Computed values

At the r²SCAN ΔSCF level, B on C's site next to vanadium (V, which isn't a vacancy) on Si's site in 4H-SiC (space group P63mc) (4H polytype, charge 0, on the C site with 4 Si at 1.89 Å and the Si site with 4 C at 1.88 to 1.89 Å, atom: V with 1 B at 1.94 Å and 3 C at 1.94 Å, part of the defect) (remark: such values missed their lab check, which had only other elements) shows a 2p binding-energy shift of V with respect to vanadium (V) on a Si site, q = +1 of -1.13 eV, an initial-state part of the V 2p shift relative to vanadium (V, which isn't a vacancy) on Si's site at charge +1 of -1.16 eV and a V 2p core-level shift, final-state (screening) term, relative to vanadium (V) on the Si sublattice in the +1 charge state of 0.03 eV.